Computed values

* fluorinated α-Al2O3(1-102), with 8.2 terminal F and 8.2 bridging F per nm², recoil ejection of F from the surface, F coordinated to 1 Al of the surface and sitting 0.01 Å below the top atom, one run after a 8.636 eV kick straight out along the normal, lateral cell area 1.22 nm², 0 K: r2SCAN molecular dynamics perpendicular kinetic energy E⊥ of F at 6 fs 6.66 eV, perpendicular kinetic energy E⊥ of F at 13.19 fs 4.25 eV, perpendicular kinetic energy E⊥ of F at 20.64 fs 2.69 eV, perpendicular kinetic energy E⊥ of F at 32 fs 1.62 eV, perpendicular kinetic energy E⊥ of F at 46.33 fs 1.05 eV, perpendicular kinetic energy E⊥ of F at 63.42 fs 0.79 eV
* the gas-phase dissociation SiCl2(OiPr) → SiCl2 + OiPr: r2SCAN-D4//ωB97X-D3(BJ) (remark: not checked against measurements) bond dissociation energy (BDE) at 0 K 3.22 eV
* β-Si3N4, Si_N–V_N, 3-fold Si-coordinated N site (mean distance 1.73 Å) and 3-fold Si-coordinated N site (mean distance 1.74 Å), total magnetic moment 0 μB for q = +2 and 1 μB for q = +1, metastable configuration for q = +1: r2SCAN + one-dimensional multiphonon theory with HSE06 coupling (remark: such values missed their lab check badly, and real capture can be far faster) direct NMP hole capture cross section, 300 K, charge state +1 2.2e-23 cm²
* Al–Gd co-doped polar o-phase ZrO2 (Pca2_1) with Al on 3.12% and Gd on 3.12% of cation sites, compensated by vacancies on 1.56% of O sites, stress-free, one Zr30AlGdO63 SQS, most favourable unconstrained ferroelectric reversal path identified in a cell of 32 f.u.: HSE06 on r2SCAN+rVV10 geometries (remark: 4f levels left out) calculated bandgap (at the transition state) 5.49 eV
* C2H2(ads) → 2 CH(ads) on Al3Ti(110) with Al termination: harmonic transition-state theory on r2SCAN+rVV10//rev-vdW-DF2 (remark: the same calculation in rev-vdW-DF2 missed its lab check on barriers) decadic logarithm of the forward rate coefficient in s⁻¹ at 200 °C 5.1, decadic logarithm of the forward rate coefficient in s⁻¹ at 300 °C 6.5, decadic logarithm of the forward rate coefficient in s⁻¹ at 400 °C 7.6, log10 of the reverse rate constant in s⁻¹ at 300 °C, per site at unit coverages 7.0, reactive sticking coefficient at 300 °C (log10) 0.0
* fcc Cu(111) / L12 Zr3Al(111) junction, sequence from the lowest layer up, 19:3 near-coincidence of surface cells, strains within 1.4%, 7° rotation between one crystal's close-packed rows and the next's: r2SCAN + Landauer transport (remark: this method missed its lab check on sharp joins of pure metals; an idealized interface) RA product 1.72 fΩ m², mean reflection coefficient for electrons arriving from the bottom Cu layer 72.2 %, average electron reflection probability on incidence from the upper Zr3Al 34.7 %, Landauer–Büttiker conductance per unit area 0.3108 ×10¹⁵ S/m²
* HNMe2 adsorbed on bare β-Ga2O3(010), adsorbed without dissociation, 0.73/nm²: HSE06-D3//r2SCAN+rVV10 (remark: the surface is metastable, as it has a lower form) electronic adsorption energy ΔE_ads, exothermic negative -2.24 eV
* surface step CH2CC* + O* → CHCC* + OH* on the (110) face of tungsten: rev-vdW-DF2 (remark: this method missed its lab check) ETS − EIS, with the reactants adsorbed separately as the initial state 1.70 eV
* hydroxylated α-cristobalite SiO2(101) (single silanols, 4.9 OH/nm²), O atom (in C3H9O3Si; bonded to H and O; accepting an H bond from O, donating an H bond to O) of the adsorbed product of the step O-SiMe3* + O3 → O-SiMe2(CH2-OOOH)* (earlier: SiMe3(NMe2) binds at O-H and loses NMe2 as HNMe2), adsorbed at a surface density of 0.61 × 10¹⁴ per cm²: HSE06 ΔSCF on r2SCAN+rVV10 geometries (remark: its lab check passed, but had no case like this; the product may have lower forms; less sure, as electrons probably drifted into a level that the hole pulls down) O 1s BE (vs. E_vac of the adsorbate-free surface, one-point calibration to experiment) 539.89 eV, O 1s binding energy shift relative to the substrate peak 1.94 eV
* cubic Si [Fd-3m, No. 227], Hf_Si at the (111) CTB, in the q = 0 charge state: PBEsol on rescaled r2SCAN geometries (VASP) (remark: not checked against measurements; a lower structure may be missing) segregation energy at the site closest to the fault plane (negative = bound) -0.041 eV, ΔE_seg (most favorable site near the fault, negative = segregation favored) -0.731 eV
* rutile GeO2 [P4_2/mnm, No. 136], As_Ge center, charge +1, atom: O with 1 As at 1.83 Å and 2 Ge at 1.91 to 1.97 Å, 1.8 Å from the defect: DFT-r2SCAN ground-state Bader charge of O -1.23 e, shift in the QTAIM atomic charge of O from its value in the defect-free crystal 0.06 e
* polar o-phase (Pca21) Hf0.5Zr0.5O2 (001) film with 6 layers of metal ions and vacuum on both sides, polar axis c, Hf and Zr in alternate planes, 1×2 cell, with 2 × (OH⁻ added on the positive face and H⁺ added on the negative face), doped with 2 Gd for Hf and 1 O vacancy per 53 Å² cell, dopants in the middle layers: LDA on r2SCAN+rVV10 geometries (remark: not checked against measurements; the doped film is only metastable) E_sol (from bixbyite Gd2O3, releasing m-HfO2) 0.045 eV per Gd
* solid Ti(C17H29)(C7H7) (C17H29 has SMILES CC(C)c1c[c-](C(C)C)c(C(C)C)c1C(C)C, C7H7 has SMILES C1=CC=C[CH-]C=C1), molecular crystal, space group P21/c, 4 formula units per primitive cell, hypothetical packing copied from the Zr analogue: rev-vdW-DF2 mass per unit volume 1.211 g/cm3, lattice repeat distance along the unique axis 8.413 Å
* additional H adatom on Mo(321) already carrying 7.8 H atoms/nm², surface cell area 1.67 nm²: optB88-vdW//rev-vdW-DF2 (remark: the same calculation in rev-vdW-DF2 missed its lab check on clean surfaces; the clean surface's cell may differ in width) change in adsorption energy relative to the clean surface (positive = weaker binding) 0.10 eV
* borophosphosilicate glass with three B and two P to 14 Si (modelled as Si28B6P4O75), reaction P-O + H2O → P-OH + H-O of one molecule with one P-O bond, at one 1.56 Å bond picked as typical, with the attacked P bonded to 4 O, and the leaving O to 1 P and 1 Si at an angle of 151° to the bond: r2SCAN on r2SCAN+rVV10 geometries (remark: barely checked against measurements; the glass is a bond-switching model; other bonds change too; probably about 0.2 eV too low, to judge by coupled cluster on molecules; the highest of 2 saddles; the H passes by way of another atom; a higher saddle may lie on the way) ETS (vs. free gas + empty glass) 1.40 eV
* orthorhombic HfO2 [Pca2_1, No. 29], Al_Hf–F_O, charge-state-specific ground-state geometry: DD-r2SCAN (remark: not checked against measurements) V_rel (q = 0) -2.1 Å^3, slope of the defect formation energy versus biaxial strain in the (001) plane (tensile positive) for charge state 0 49 meV/%, strain derivative of the defect formation energy under uniaxial tension along [100], charge state 0 -22 meV/%
* the reaction RhCl(CO)2* → RhCl(CO)* + CO* on Rh(111) precovered with 9.9 Si per nm², 1.01 nm² cell: r2SCAN+rVV10//rev-vdW-DF2 (remark: the same calculation in rev-vdW-DF2 missed its lab check on clean surfaces' barriers; a pose with a barely broken bond is lower; an adsorbed state may be short-lived; it may split as it lands; the slab's lower magnetic state isn't used) energy barrier for the surface reaction from the adsorbed initial state 0.52 eV
* ZrSi [Cmcm], 0.2 at.% excess Si: RPBE + dilute-defect thermodynamics (remark: the same calculation in r2SCAN missed its lab check on diffusion in compounds) effective diffusion activation energy along [100] at 300 °C, Si vacancy mechanism, sum of formation and migration energies 7.16 eV, effective activation energy for diffusion along a via the Zr antisite-vacancy pair at 300 °C (formation + migration) 13.45 eV, total effective activation energy along a for diffusion by vacancy pairs (divacancies) at 300 °C, formation plus migration 5.54 eV, effective activation energy for Si interstitial-mediated diffusion along the a axis at 300 °C (formation + migration) 4.28 eV
* the reaction Rh(C2H5)F* → Rh(C2H5)* + F* on Al/Rh-terminated RhAl(110): r2SCAN+rVV10//rev-vdW-DF2 (remark: this method puts whole depositions too far uphill) reaction energy for separately adsorbed reactants and products -0.32 eV
* a single Ru adatom on graphene under 3% of biaxial tension: r2SCAN+rVV10 (remark: this method missed its lab check on barriers) minimum activation energy for surface diffusion by hopping 0.609 eV
* clean (110)-oriented RuAl surface, C atom (bonded to 3 H and N; one of 4 alike) of intact adsorbed SiMe2(NMe2)2, adsorbed at a surface density of 1.00 × 10¹⁴ per cm²: r2SCAN on r2SCAN+rVV10 geometries (remark: the hole is probably overscreened in this small cell) Bader charge on C in the core-hole state, including the charge of the hole -0.81 e, extra electrons in the adsorbate's Bader volumes with the core hole relative to the ground state (overestimate of charge transfer) 0.43
* an isolated pair of neutral Ag and Cs atoms, lowest electronic state found: scalar-relativistic r2SCAN highest occupied molecular orbital energy at a separation of 2.4 Å -3.30 eV, highest occupied molecular orbital energy at a separation of 2.6 Å -3.30 eV
* bare Co(0001) surface, reaction MoF6 → MoF5* + F*, 0.84 nm² slab cell, gas phase at 10 Pa: transition-state theory on rev-vdW-DF2//r2SCAN+rVV10 (remark: this method missed its lab check on sticking probabilities) Arrhenius activation energy Ea with the adsorbed state as initial state, T = 250 °C 0.69 eV, base-10 logarithm of the unimolecular rate constant from the adsorbed state in s⁻¹ at 250 °C 5.7, log10(r_fwd / s⁻¹) per site at 250 °C, reverse reaction neglected 4.1
* a shorted capacitor of wurtzite Al0.67Sc0.33N (0001) between Mo(110) electrodes, 8 cation planes thick, ordered alloy with zigzag chains of the rarer cation, bcc Mo strained to fit the film, abrupt single-domain model, with 1 N added for each outermost cation at its top interface, polarized toward the top interface: PBEsol with a finer k-mesh on r2SCAN+rVV10 geometries (remark: not checked against measurements; includes any change in the interface's reconstruction) energy of the N-enriched interface relative to the stoichiometric one (N2 reservoir at 0 K, no corrections) -1.76 eV per N added